PBEsol run on clean (2 × 1) Si(001) surface, band of the Ge-H stretch of GeH bonded to B, Ge and two Si (one mode per cell) at the reacting site after the step BH3(g) → BH2* + H* (at the two atoms of one dimer (bare Ge and bare Ge)), A_cell = 2.4 nm² (remark: not checked against measurements; the product may have lower forms) finished: IIR per cell (E ⊥ surface) = 8.8 km/mol
PBEsol run on hydroxylated α-cristobalite SiO₂(101) (single silanols, 4.9 OH/nm²), band of the symmetric C-H stretch of CH3 bonded to In (2 modes per cell) at the reacting site after the step O-H* + InMe3 → O-InMe2* + CH4, A_cell = 1.6 nm² (remark: not checked against measurements; the product may have lower forms) finished: IIR per cell (E ⊥ surface) = 1.9 km/mol
rev-vdW-DF2 run on β-Si3N4(0001) with 6.0 NH2 and 6.0 NH per nm², band of the scissor of NH2 bonded to two Si (one mode per cell) at the reacting site after the step N-MoF5* + NH3 → N-MoF4(NH2)* + HF (earlier: MoF6 binds at N-H and loses F as HF; one surface proton had also moved), 1.5 nm² cell (remark: not checked against measurements; the product may have lower forms) finished: IIR per cell (E ⊥ surface) = 17 km/mol